First-principles data

## gas-phase reaction B(tBu)3 → BH(tBu)2 + Me2C=CH2
r2SCAN-D4//PBE0-D3(BJ) results
remark: not checked against measurements
reaction enthalpy change, ΔH_rxn (298 K): 28.2 kJ mol⁻¹

## gas-phase reaction WOCl4 → WCl4 + O
ωB97M(2)//PBE0-D3(BJ) results
remark: not checked against measurements
molar enthalpy of reaction at 298 K: 608.1 kJ mol⁻¹